At the RPBE//rev-vdW-DF2 level, the reaction Ni(dmap)2* → Ni(CH3N(CH3)CHCH(CH3)O)(dmap)* + H* on Ni/Si-terminated NiSi(111) precovered with 7.8 Ni per nm² (1.54 nm² cell, dmap: 1-dimethylamino-2-propoxide) shows a reaction barrier measured from the adsorbed reactant of 1.86 eV and a transition-state energy relative to the gas-phase reactant of 0.93 eV. At the r²SCAN+rVV10 level, a surface Ta atom (bonded to 10 Ta, and to Mo and Cl of the adsorbate; level with the adsorbate-free surface's top heavy atom) beside reacted MoCl5 (split into Mo (on Ta) and 5 × Cl (on Ta)) on adsorbate-free Ta(110) (areal coverage of 0.81 per square nanometer) (remark: other products may be lower) shows a shortest Ta-Ta bond distance of 2.81 Å, a longest Ta-Ta bond distance of 3.45 Å, an interatomic distance of the Ta-Mo bond (substrate to adsorbate) of 2.49 Å and an interatomic distance of the Ta-Cl bond (substrate to adsorbate) of 2.54 Å. At the hybrid DFT (HSE06) level, vacancy-compensated Ag-doped Hf0.5Zr0.5O2 (monoclinic, P21/c) with 6.25% Ag on cation sites and 4.69% vacancies on O sites (fully relaxed Hf15Zr15Ag2O61 supercell, one special quasi-random structure) shows a mean static dielectric constant at fixed strain of 17.6, a lowest principal static dielectric constant at constant strain of 15.4, a middle principal static relative permittivity at fixed strain of 18.4 and a largest principal low-frequency dielectric constant, clamped (fixed strain) of 19.1. At the ωB97M-V//r²SCAN+rVV10 level, WF6 adsorbed on GaN(0001), with H on three in four of the top Ga atoms (coverage 0.95 per nm², intact) (remark: not checked against measurements; the slab has an unscreened polarization field; a bond of the surface opens) shows an adsorbate binding energy E_b (more negative = stronger binding) of -0.88 eV. According to harmonic transition-state theory on optB88-vdW//rev-vdW-DF2, the reaction Co(acac)2* → Co(CH3C(O)CHC(CH2)O)(acac)* + H* on Co/Si-terminated CoSi(100) precovered with 5.1 CH3 per nm² (1.56 nm² cell, acac: acetylacetonate) (remark: the same calculation in rev-vdW-DF2 missed its lab check on clean surfaces' barriers; may be too fast, as any rise to the separated fragments isn't counted) has a log10 k_f(200 °C) in s⁻¹ of 2.2, a log10 k_f(300 °C) in s⁻¹ of 3.6 and a log10 k_f(400 °C) in s⁻¹ of 4.6. According to PBEsol ΔSCF on HSE06 geometries, an O atom (bonded to 3 Zn at 2.00 to 2.07 Å and 1 In at 2.17 Å; 6.0 Å from the defect's centre; 6.9 Å into the amorphous InGaZn4O7 from the interface) at N on O's site with added H (charge +3; spin moment 1 μB; 5.8 Å into the amorphous InGaZn4O7 from the interface) in a stack of amorphous Al2O3 on amorphous InGaZn4O7 (remark: atoms' shifts narrowly missed their lab check; one small model of the interface; the mean of any spin-split line; includes a wider rearrangement of the stack; atoms move off their sites) has a ΔBE (O 1s, same atom, with defect minus without) of 0.55 eV. At the r²SCAN+rVV10 level, the reaction Se-Se + H2S → Se-SH + H-Se of one molecule with one Se-Se bond in vitreous GeSe2 (d(Se–Se) = 2.34 Å, site selected for a low-lying TS, attacked Se (1 Se + 1 Ge), leaving Se (1 Se + 1 Ge, at 102° to the bond)) (remark: not checked against measurements; a learned potential made the glass) shows an energy of the pre-reaction complex relative to the gas-phase molecule and the bare glass of -0.23 eV. According to rev-vdW-DF2, the reaction CH2CHC* → CHCHC* + H* on Pt(111) has a length of the breaking C-H bond in the transition state of 1.54 Å, an absolute value of the transition-state imaginary frequency, frozen slab of 826 cm-1, a total net Bader charge of the adsorbed species in the TS geometry of -0.14 e and a ΔZPE‡ (forward) of -0.14 eV. According to optB86b-vdW on r²SCAN geometries, vacancy-mediated Au diffusion in ZrC (Fm-3m, #225) (Zr-site substitutional–vacancy pair, vacancy also on the Zr site) (remark: not checked against measurements; an upper bound; a lower path may be missing; activation energies built on it missed their lab check) has a barrier to long-range 3D migration of 5.54 eV and an E_saddle,max (solute hops) − E_min (solute–vacancy pair) of 4.72 eV. According to r²SCAN+rVV10, a gain peak (mostly the rock of CH3 bonded to C) in the infrared difference spectrum (after less before, reacting groups only, field normal to the surface, 20 cm-1 line width) of the step O-H* + SiMe3(NEt2) → O-SiMe2(NEt2)* + CH4 on amorphous SiO2 surface with 4.1 OH groups per nm² (simulation cell of 1.5 nm²) (remark: such values missed their lab check in r2SCAN+rVV10; one small patch, and a learned potential made the glass; the product may have lower forms) has a harmonic wavenumber of 1108 cm-1. At the PBEsol ΔSCF on r²SCAN+rVV10 geometries level, a surface Ti atom (bonded to 5 O, and to C of the adsorbate; 0.8 Å below the adsorbate-free surface's top heavy atom) beside intact adsorbed CO on bare anatase TiO2(101) (coverage 0.86 per nm²) (remark: its calibration, in a metal, may not carry over; less sure for a transition metal in a compound) shows an E_B(Ti 2p3/2) (adsorbate-free surface E_vac = 0, calibrated to one experimental line) of 462.97 eV. According to r²SCAN+rVV10, the reaction Ge-Ge + H2O → Ge-OH + H-Ge of one molecule with one Ge-Ge bond in amorphous GeSe (at one 2.5 Å bond picked as typical, with the attacked Ge bonded to 2 Se and 2 Ge, and the leaving Ge to 2 Se and 2 Ge at angles of 92°, 99° and 144° to the bond, in the product) (remark: a learned potential made the glass) has an attacked germanium to leaving germanium distance of 3.27 Å, a Ge–O distance (attacked atom to the molecule's O) of 1.84 Å, an internuclear distance r from the transferred H to the O of the attacking molecule of 2.33 Å and a separation between the departing germanium and the hydrogen being transferred of 1.55 Å. According to rev-vdW-DF2, the reaction Al(C2H5)F2* → AlF2* + C2H5* on Al-terminated NiAl(100) has a length of the breaking Al-C bond in the transition state of 2.43 Å, an absolute value of the transition-state imaginary frequency, frozen slab of 34 cm-1, a total net Bader charge of the adsorbed species in the TS geometry of -1.31 e and a ΔZPE‡ (forward) of -0.03 eV. According to r²SCAN ΔSCF on r²SCAN+rVV10 geometries, a C atom (in C2H6ClSi; bonded to 3 H and Si; one of 2 alike) of reacted SiMe3Cl (split into C2H6ClSi (on C) and CH3 (on C)) on clean, symmetrically dimerized (2×1) diamond(100) surface (areal coverage of 0.99 per square nanometer) (remark: not checked against measurements; other products may be lower) has a C 1s photoelectron line shift in binding energy, with C coordinated to 3 H and one Si in TMCS vapor set to zero of -0.72 eV, an initial-state C 1s binding energy shift vs. C bonded to 3 H and Si in gas-phase SiMe3Cl of 0.83 eV and a ΔE_FS, final-state part of the C 1s CLS referenced to C bound to 3 H and Si in gaseous (CH3)3SiCl of -1.55 eV. According to r²SCAN on HSE06 geometries, Ge on Y's site next to Si on Y's site in cubic Y2O3 (Ia-3) (charge +1, spin 1/2, on the Y site with 6 O at a mean 2.28 Å and the Y site with 6 O at a mean 2.28 Å, about C1 symmetry, nucleus: O with 1 Ge at 1.85 Å and 3 Y at 2.36 to 2.48 Å, 1.85 Å from the atom with the most spin) (remark: this charge is never the stable one; in a test radical the isotropic part was over 25% off the all-electron value) has an a_iso(¹⁷O) of -29.9 MHz and a ¹⁷O anisotropic hfi parameter (A∥ − a)/2 of -9.11 MHz. At the rev-vdW-DF2 level, CH3CHOH on the methylcyclopentadienyl-modified Ru(0001) slab (initial MeCp surface density 1.9 per nm²) (A = 1.59 nm²) (remark: this method missed its lab check on clean surfaces; the clean surface's cell may differ in width) shows a shift in adsorption energy vs. the clean surface (positive if weaker) of 0.16 eV.